compound  symmetry  method  result
CsNp2F7  Amm2  r²SCAN+U  modulus of the Np atomic spin moment with SO coupling 3.33 μ_B
IrAlBa2O6  Fm-3m, no. 225  DFT (r2SCAN)  modulus of the Ir atomic spin moment with SO coupling 0.62 μ_B; net spin magnetisation including spin-orbit coupling 1.60 μB per formula unit